Calculated properties

Hf2N2O (P2, no. 3) by MS2 (remark: doubtful: it includes the strain energy of another functional's geometry) → ΔHf -2.25 eV per atom
MoSTe (R3m, no. 160), uniaxial [1-100] strain of +2% by optB88-vdW → volume per atom 22.2 Å3/atom
VO2 (I41/amd) by MS2 → net spin moment 0.33 Bohr magnetons per atom
TiNbSi2 (Pmm2, no. 25) by GGA-PBEsol → ΔHf -0.52 eV per atom
YLuO3 (R-3c, no. 167), in the LaLuO3 lattice by HSE06+D3(BJ)-ATM → calculated band gap 4.66 eV
PbSiO4 (I41md) by GGA-PBEsol → calculated band gap 0.41 eV
SbB3O6 (C2, no. 5) by SevenNet-l3i5 (machine-learned potential) → K0 49 GPa
InScAlN3 (P21, no. 4), in the InGaAlN3 lattice by GGA-PBEsol → calculated band gap 2.80 eV